First-principles data

β-phase Si₃N₄(0001) with surface group densities of 6.0 nm⁻² (NH₂) and 6.0 nm⁻² (NH), reaction N-H* + Co(iPr-amd)2 → N-Co(iPr-amd)* + HiPr-amd (first ligand exchange; iPr-amd = N,N'-diisopropylacetamidinato), periodic surface cell, 1.50 nm²
functional: r2SCAN+rVV10
length of the new Co-N bond in the product: 1.96 Å